DFT results

With r2SCAN+rVV10, we obtain for orthorhombic Cs₂MnFeCl₆ in #38 a computed energy band gap of 1.16 eV.

Calculations on monoclinic CoTiAs₂O₆ in #14 with r2SCAN+U yield a computed energy band gap of 1.72 eV.